Simulation summary

Ca3Al2GeAs (Imm2), spin-orbit: if heavy
functional: anisotropic Eliashberg theory in r²SCAN
superconducting transition temperature from anisotropic Eliashberg theory in r2SCAN, including any correction for spin-orbit coupling: 7.4 K

CdGa4As4Se (R3m)
functional: perturbation theory (r²SCAN)
electronic dielectric constant supplied to AMSET: 10.9

HgCd2Se3 (Cc)
functional: strained cells' levels (r²SCAN, without spin-orbit coupling)
hole deformation potential: 2.3 eV

Zr2RuGa3 (Cm)
functional: r2SCAN
theoretical density: 7.84 g/cc
formation energy with respect to competing phases: 86 meV/atom
E_coh per atom: 4.95 eV/atom
Fermi-level density of states: 0.49 per eV per atom

MgCd3Te4 (Amm2)
functional: r²SCANh
V/N: 34.9 Å³ per atom

Ni2CrSe4 (C2/m), gap: HSE06, wavelength: 365, period: 100, width: 30, height: 150
functional: r²SCAN, with independent particles
n (film, λ = 365 nm): 2.23
film k at 365 nm: 1.96

InSb2Te (P-3m1), gap: HSE06, wavelength: 248, period: 100, width: 30, height: 150
functional: Meep, on r²SCAN
extinction ratio of the wire grid at 248 nm: 26.1 dB
wire-grid transmittance T at λ = 248 nm: 49 %

ScInN2 (Pna21)
functional: r2SCAN
theoretical density: 5.22 g/cc
formation energy with respect to competing phases: 150 meV/atom
E_coh per atom: 4.99 eV/atom

ordered ZnSn0.5Ge0.5N2 (Pmn2_1)
functional: HSE06
calculated minimum direct band gap: 1.94 eV
calculated band-gap energy (incl. SOC): 1.94 eV

NiGa2Se4 (P-3m1)
functional: r2SCAN
heat of formation: -0.62 eV/atom

ordered MoAs1.5P0.5 (Cm), gap: HSE06, wavelength: 365, period: 100, width: 30, height: 200
functional: Meep, on r²SCAN
remark: a lower bound
extinction ratio of the wire-grid polarizer at 365 nm: 66.5 dB

Ti3Ta2C4 (C2/m)
functional: r2SCAN
theoretical density: 8.84 g/cc
formation energy with respect to competing phases: 35 meV/atom
E_coh per atom: 7.60 eV/atom
Fermi-level density of states: 0.28 per eV per atom

spinel cobalt ferrite (Fd-3m)
functional: Boltzmann equation in r²SCAN+U
remark: without scattering by spins
lattice thermal conductivity anisotropy κ_max/κ_min at room temperature (r2SCAN+U, BTE): 1.00
lowest directional κ_L at room temperature (r2SCAN+U, phonon BTE): 22.41 W/m-K
average lattice thermal conductivity at room temperature (r2SCAN+U): 22.41 W/m-K
observed: thermal conductivity = 6.28 W/(m K) (inverse spinel, 298 K, approximate value)

V4AlSiC2 (P-6m2)
functional: r2SCAN
heat of formation: -0.59 eV/atom

Zn3BeS4 (R3m)
functional: r²SCANh
calculated minimum direct band gap: 3.84 eV
theoretical density: 3.78 g/cc
formation energy with respect to competing phases: 39 meV/atom

ReAl12 (Im-3)
functional: r2SCAN
magnetic moment: 0.00 μ_B/atom

V3Si2O8 (Cmce), start: HSE06
functional: G0W0@HSE06
HSE06+G0W0 band gap: 1.90 eV
G0W0/HSE06 lowest spin-allowed direct bandgap: 1.90 eV
energy separation between spin-up and spin-down conduction band minima from one-shot GW on HSE06: 0.00 eV
VBM exchange splitting ΔE_ex (G₀W₀/HSE06): 0.00 eV

cementite-type Pd3Si
functional: phonons alone in r²SCAN, at 300 K
electron λ_mfp (300 K, r2SCAN): 14.4 nm

AlAsO4 (P3121)
functional: r2SCAN
theoretical density: 3.33 g/cc
formation energy with respect to competing phases: -91 meV/atom
E_coh per atom: 5.15 eV/atom
observed: density = 3.25 g/cm³

NaBeSb (P6_3/mmc)
functional: r²SCAN+rVV10
theoretical density: 3.74 g/cc
formation energy with respect to competing phases: 4 meV/atom
E_coh per atom: 2.89 eV/atom
observed: density = 3.71 g/cm³ (Ni2In type, directly measured density)

(10-11)-oriented HfCoGa surface (P-62m)
functional: r2SCAN
γ_surf: 2.16 J/m²

SmNiSi3 (Cmmm)
functional: r2SCAN
remark: 4f moments left out
magnetic moment: 0.00 μ_B/atom

TbMoO4Cl (C2/m)
functional: r2SCAN
lattice thermal conductivity along the a axis at room temperature from the Boltzmann transport equation with r2SCAN: 1.97 W/m-K
b-axis lattice thermal conductivity at room temperature from the Boltzmann transport equation with r2SCAN: 1.82 W/m-K
κ_L along c at room temperature (r2SCAN-BTE): 2.21 W/m-K
phonon mean free path at 50% cumulative lattice thermal conductivity at room temperature (BTE, r2SCAN): 16.4 nm
Tr(κ_L)/3 of the isotopically pure material at room temperature (BTE, r2SCAN functional): 2.05 W/m-K
r2SCAN BTE 4ph share of heat-carrying phonon scattering at room temperature: 20.7 %

(110)-oriented ordered CuGa0.5Al0.5Te2 surface (I-4)
functional: r2SCAN
γ_surf: 0.38 J/m²